Simulation summary

MgCdZn₂O₄ (I-4), copper incorporated on the cadmium sublattice (CuCd), 1 in 5 / MACE-MPA-0+D3(BJ) (machine-learned potential) / substitution energy E_sub 1.49 eV